Computed values

| Compound | Symmetry | System | Functional | Nearest-neighbour Nb–Sb distance, charge state 0 [Å] | off-center displacement of Nb (charge state 0) [Å] |
|---|---|---|---|---|---|
| ordered Ga0.5Al0.5Sb | P-4m2 | Nb substituting for Al (Nb_Al), an ordered alloy | DD-RSH-CAM | 2.73 | 0.04 |